Ca2RuPtO6 (C2/m) | r²SCAN (remark: doubtful) | N(E) within ~0.2 eV of EF: 0.093 states/eV per atom | spin polarisation near the Fermi level: -99.12 %